Relaxed structures from a DFT study of Al(Me-amd) adsorbed on Al/Ru-terminated RuAl(110)

They can include metastable forms and reference structures, such as a clean host or a free molecule. Learned potentials proposed many of the starting structures, and made any amorphous part.

A slab (Al33C4H9N2Ru32), relaxed in rev-vdW-DF2 with the first 32 atoms held:
80
Lattice="10.3674 0 0 -3.4558 9.7744 0 0 0 25" pbc="T T F"
Ru 0.864 1.222 6
Al 3.456 1.222 6
Ru 6.048 1.222 6
Al 8.639 1.222 6
Al 0 3.665 6
Ru 2.592 3.665 6
Al 5.184 3.665 6
Ru 7.776 3.665 6
Ru -0.864 6.109 6
Al 1.728 6.109 6
Ru 4.32 6.109 6
Al 6.912 6.109 6
Al -1.728 8.553 6
Ru 0.864 8.553 6
Al 3.456 8.553 6
Ru 6.048 8.553 6
Al 0 0 8.116
Ru 2.592 0 8.116
Al 5.184 0 8.116
Ru 7.776 0 8.116
Ru -0.864 2.444 8.116
Al 1.728 2.444 8.116
Ru 4.32 2.444 8.116
Al 6.912 2.444 8.116
Al -1.728 4.887 8.116
Ru 0.864 4.887 8.116
Al 3.456 4.887 8.116
Ru 6.048 4.887 8.116
Ru -2.592 7.331 8.116
Al 0 7.331 8.116
Ru 2.592 7.331 8.116
Al 5.184 7.331 8.116
Ru 0.861 1.224 10.212
Ru 6.052 1.22 10.212
Al 8.64 1.222 10.222
Al -0.005 3.669 10.206
Ru 2.589 3.668 10.212
Al 5.19 3.674 10.179
Ru 7.776 3.665 10.212
Ru -0.863 6.108 10.212
Al 1.728 6.109 10.222
Ru 4.319 6.109 10.212
Al 6.912 6.109 10.22
Al -1.735 8.543 10.179
Al 3.461 8.548 10.206
Ru 0.867 8.55 10.212
Ru 6.047 8.553 10.212
Al 3.457 1.223 10.252
Al 5.159 0.019 12.298
Al 1.755 2.425 12.299
Ru -0.849 2.471 12.306
Ru 4.367 2.509 12.348
Ru 6.017 4.843 12.301
Ru 0.843 4.864 12.306
Al 8.603 4.913 12.345
Al 5.221 7.304 12.345
Ru -2.561 7.373 12.302
Ru 2.613 7.354 12.307
Ru -0.911 9.708 12.343
Ru 4.306 9.746 12.305
Al 10.331 0.025 12.355
Al 6.949 2.417 12.357
Al 3.42 4.913 12.356
Al 0.036 7.305 12.355
Al 3.46 1.222 14.277
H 0.949 3.087 15.485
H 2.465 9.042 15.487
N 4.302 0.508 15.866
N 2.551 1.832 15.877
C 1.878 9.399 16.348
C 1.439 2.619 16.353
C 3.393 1.121 16.635
H 0.679 2.007 16.87
H 1.466 8.51 16.86
H 6.03 0.13 17.039
H 1.758 3.43 17.03
C 3.337 0.994 18.124
H -0.343 9.726 18.399
H 4.315 1.241 18.562
H 2.572 1.647 18.559

A slab (Al33C4H9N2Ru32), relaxed in rev-vdW-DF2 with the first 32 atoms held:
80
Lattice="10.3674 0 0 -3.4558 9.7744 0 0 0 25" pbc="T T F"
Ru 0.864 1.222 6
Al 3.456 1.222 6
Ru 6.048 1.222 6
Al 8.639 1.222 6
Al 0 3.665 6
Ru 2.592 3.665 6
Al 5.184 3.665 6
Ru 7.776 3.665 6
Ru -0.864 6.109 6
Al 1.728 6.109 6
Ru 4.32 6.109 6
Al 6.912 6.109 6
Al -1.728 8.553 6
Ru 0.864 8.553 6
Al 3.456 8.553 6
Ru 6.048 8.553 6
Al 0 0 8.116
Ru 2.592 0 8.116
Al 5.184 0 8.116
Ru 7.776 0 8.116
Ru -0.864 2.444 8.116
Al 1.728 2.444 8.116
Ru 4.32 2.444 8.116
Al 6.912 2.444 8.116
Al -1.728 4.887 8.116
Ru 0.864 4.887 8.116
Al 3.456 4.887 8.116
Ru 6.048 4.887 8.116
Ru -2.592 7.331 8.116
Al 0 7.331 8.116
Ru 2.592 7.331 8.116
Al 5.184 7.331 8.116
Ru 0.864 1.221 10.212
Al 3.45 1.225 10.206
Ru 6.044 1.225 10.212
Al 8.646 1.231 10.179
Al 0 3.666 10.22
Ru 2.592 3.665 10.212
Al 5.184 3.666 10.222
Ru 7.775 3.666 10.212
Ru -0.865 6.11 10.212
Al 1.721 6.099 10.179
Ru 4.322 6.106 10.212
Al 6.916 6.105 10.206
Al -1.728 8.553 10.222
Ru 0.86 8.555 10.212
Ru 6.051 8.551 10.212
Al 3.456 8.553 10.252
Ru 2.607 0.028 12.306
Ru 7.822 0.066 12.346
Ru 4.298 2.421 12.306
Ru 9.472 2.4 12.302
Al 1.691 2.47 12.345
Al -1.691 4.861 12.345
Ru 0.894 4.93 12.302
Ru 6.069 4.91 12.306
Ru 2.545 7.264 12.344
Al 5.157 7.349 12.298
Ru 7.761 7.303 12.306
Al 1.754 9.756 12.299
Al 6.875 2.469 12.356
Al 3.492 4.861 12.355
Al -0.037 7.356 12.355
Al -3.42 9.749 12.356
Al 3.457 8.551 14.277
H 4.327 0.537 15.481
H 6.022 6.74 15.493
N 4.347 7.904 15.868
N 2.544 9.156 15.877
C 4.868 0.138 16.352
C 5.451 7.115 16.355
C 3.436 8.511 16.638
H 5.116 6.239 16.939
H 0.701 9.292 16.926
H 5.168 0.997 16.977
H 6.144 7.704 16.982
C 3.437 8.457 18.132
H 3.343 7.413 18.468
H 4.393 8.837 18.521
H 2.618 9.044 18.561

A slab (Al33C4H9N2Ru32), relaxed in rev-vdW-DF2 with the first 32 atoms held:
80
Lattice="10.3674 0 0 -3.4558 9.7744 0 0 0 25" pbc="T T F"
Ru 0.864 1.222 6
Al 3.456 1.222 6
Ru 6.048 1.222 6
Al 8.639 1.222 6
Al 0 3.665 6
Ru 2.592 3.665 6
Al 5.184 3.665 6
Ru 7.776 3.665 6
Ru -0.864 6.109 6
Al 1.728 6.109 6
Ru 4.32 6.109 6
Al 6.912 6.109 6
Al -1.728 8.553 6
Ru 0.864 8.553 6
Al 3.456 8.553 6
Ru 6.048 8.553 6
Al 0 0 8.116
Ru 2.592 0 8.116
Al 5.184 0 8.116
Ru 7.776 0 8.116
Ru -0.864 2.444 8.116
Al 1.728 2.444 8.116
Ru 4.32 2.444 8.116
Al 6.912 2.444 8.116
Al -1.728 4.887 8.116
Ru 0.864 4.887 8.116
Al 3.456 4.887 8.116
Ru 6.048 4.887 8.116
Ru -2.592 7.331 8.116
Al 0 7.331 8.116
Ru 2.592 7.331 8.116
Al 5.184 7.331 8.116
Ru 0.861 1.226 10.211
Al 3.462 1.231 10.18
Ru 6.048 1.222 10.212
Al 8.634 1.225 10.206
Al 0 3.666 10.222
Ru 2.591 3.666 10.212
Al 5.184 3.665 10.22
Ru 7.776 3.665 10.212
Ru -0.861 6.107 10.212
Al 1.733 6.105 10.206
Ru 4.319 6.109 10.212
Al 6.905 6.099 10.179
Ru 0.867 8.55 10.213
Al 3.455 8.553 10.222
Ru 6.044 8.554 10.212
Al -1.728 8.553 10.252
Ru 7.79 0.028 12.307
Ru 2.635 0.068 12.347
Ru 4.288 2.401 12.302
Ru 9.481 2.422 12.305
Al 6.873 2.469 12.345
Ru 0.885 4.911 12.306
Al 3.492 4.862 12.345
Ru 6.078 4.931 12.302
Al -0.028 7.35 12.302
Ru 2.576 7.304 12.307
Ru 7.729 7.263 12.343
Al -3.431 9.758 12.295
Al 1.691 2.47 12.356
Al -1.692 4.862 12.356
Al 5.146 7.356 12.354
Al 1.763 9.75 12.356
Al -1.741 8.559 14.276
H 9.327 0.329 15.447
H 0.94 6.983 15.524
N -0.836 7.985 15.89
N -2.726 9.1 15.852
C 6.431 9.729 16.318
C 0.334 7.302 16.386
C -1.808 8.523 16.636
H 5.773 9.026 16.86
H -0.278 0.818 16.978
H 0.081 6.396 16.963
H 0.968 7.953 17.013
C -1.887 8.492 18.129
H -2.811 7.985 18.444
H -1.93 9.518 18.524
H -1.029 7.975 18.571

A slab (Al33C4H9N2Ru32), relaxed in rev-vdW-DF2 with the first 32 atoms held:
80
Lattice="10.3674 0 0 -3.4558 9.7744 0 0 0 25" pbc="T T F"
Ru 0.864 1.222 6
Al 3.456 1.222 6
Ru 6.048 1.222 6
Al 8.639 1.222 6
Al 0 3.665 6
Ru 2.592 3.665 6
Al 5.184 3.665 6
Ru 7.776 3.665 6
Ru -0.864 6.109 6
Al 1.728 6.109 6
Ru 4.32 6.109 6
Al 6.912 6.109 6
Al -1.728 8.553 6
Ru 0.864 8.553 6
Al 3.456 8.553 6
Ru 6.048 8.553 6
Al 0 0 8.116
Ru 2.592 0 8.116
Al 5.184 0 8.116
Ru 7.776 0 8.116
Ru -0.864 2.444 8.116
Al 1.728 2.444 8.116
Ru 4.32 2.444 8.116
Al 6.912 2.444 8.116
Al -1.728 4.887 8.116
Ru 0.864 4.887 8.116
Al 3.456 4.887 8.116
Ru 6.048 4.887 8.116
Ru -2.592 7.331 8.116
Al 0 7.331 8.116
Ru 2.592 7.331 8.116
Al 5.184 7.331 8.116
Ru 0.863 1.222 10.212
Al 3.449 1.212 10.179
Ru 6.051 1.219 10.213
Al 8.645 1.218 10.206
Al -0.001 3.665 10.222
Ru 2.588 3.667 10.211
Ru 7.779 3.663 10.213
Ru -0.864 6.109 10.212
Al 1.723 6.113 10.206
Ru 4.317 6.112 10.211
Al 6.918 6.118 10.179
Al -1.728 8.553 10.22
Ru 0.864 8.552 10.212
Al 3.455 8.553 10.222
Ru 6.047 8.553 10.212
Al 5.183 3.666 10.252
Ru 2.622 0.044 12.302
Ru 7.796 0.024 12.306
Ru 4.272 2.378 12.345
Ru 9.488 2.416 12.306
Al 6.884 2.463 12.302
Ru 0.877 4.916 12.306
Al 3.48 4.87 12.295
Ru 6.093 4.954 12.345
Ru 2.569 7.308 12.306
Ru 7.744 7.288 12.302
Al -0.038 7.358 12.345
Al -3.42 9.749 12.345
Al 1.69 2.47 12.355
Al -1.693 4.862 12.356
Al 5.147 7.357 12.355
Al 1.763 9.749 12.356
Al 5.17 3.672 14.276
H 7.715 1.883 15.521
H 2.589 5.49 15.45
N 6.048 3.057 15.89
N 4.255 4.321 15.853
C 3.143 5.109 16.322
C 7.158 2.279 16.384
C 5.143 3.7 16.637
H 2.436 4.517 16.932
H 3.467 5.982 16.917
H 6.831 1.416 16.99
H 7.863 2.882 16.983
C 5.106 3.737 18.131
H 4.144 3.344 18.493
H 5.181 4.778 18.481
H 5.92 3.153 18.573

A slab (Al33C4H9N2Ru32), relaxed in rev-vdW-DF2 with the first 32 atoms held:
80
Lattice="10.3674 0 0 -3.4558 9.7744 0 0 0 25" pbc="T T F"
Ru 0.864 1.222 6
Al 3.456 1.222 6
Ru 6.048 1.222 6
Al 8.639 1.222 6
Al 0 3.665 6
Ru 2.592 3.665 6
Al 5.184 3.665 6
Ru 7.776 3.665 6
Ru -0.864 6.109 6
Al 1.728 6.109 6
Ru 4.32 6.109 6
Al 6.912 6.109 6
Al -1.728 8.553 6
Ru 0.864 8.553 6
Al 3.456 8.553 6
Ru 6.048 8.553 6
Al 0 0 8.116
Ru 2.592 0 8.116
Al 5.184 0 8.116
Ru 7.776 0 8.116
Ru -0.864 2.444 8.116
Al 1.728 2.444 8.116
Ru 4.32 2.444 8.116
Al 6.912 2.444 8.116
Al -1.728 4.887 8.116
Ru 0.864 4.887 8.116
Al 3.456 4.887 8.116
Ru 6.048 4.887 8.116
Ru -2.592 7.331 8.116
Al 0 7.331 8.116
Ru 2.592 7.331 8.116
Al 5.184 7.331 8.116
Ru 0.859 1.224 10.212
Ru 6.05 1.22 10.212
Al 8.639 1.222 10.222
Al -0.005 3.669 10.206
Ru 2.589 3.668 10.212
Al 5.19 3.675 10.179
Ru 7.776 3.665 10.212
Ru -0.864 6.109 10.212
Al 1.727 6.109 10.222
Ru 4.319 6.11 10.212
Al 6.911 6.109 10.22
Al -1.734 8.544 10.179
Ru 0.867 8.55 10.212
Al 3.461 8.55 10.206
Ru 6.047 8.553 10.212
Al 3.455 1.221 10.252
Al 5.156 0.018 12.3
Al 1.753 2.425 12.297
Ru -0.85 2.472 12.306
Ru 4.365 2.511 12.343
Ru 6.017 4.844 12.302
Ru 0.842 4.865 12.306
Al 8.602 4.914 12.345
Al 5.221 7.305 12.345
Ru -2.561 7.375 12.302
Ru 2.614 7.354 12.305
Ru -0.911 9.708 12.347
Ru 4.304 9.747 12.307
Al 10.33 0.026 12.356
Al 6.947 2.419 12.355
Al 3.419 4.913 12.355
Al 0.036 7.306 12.356
Al 3.451 1.223 14.277
H 0.857 2.987 15.461
H 2.636 9.314 15.51
N 4.381 0.654 15.874
N 2.556 1.873 15.87
C 1.438 2.655 16.336
C 2.084 9.727 16.368
C 3.489 1.299 16.636
H 6.23 0.615 16.92
H 1.754 3.56 16.884
H 0.756 2.073 16.982
H 1.814 8.883 17.027
C 3.558 1.367 18.128
H 4.448 1.94 18.434
H 3.664 0.356 18.549
H 2.669 1.844 18.555
